Calculated properties

Compound	Space group	System	Theory	Calculated direct gap E$_{g}$,dir [eV]
Sb$_{8}$Se$_{9}$Te$_{3}$	Pm, #6	-0.5% [010] uniaxial strain	hybrid DFT (HSE06)	0.929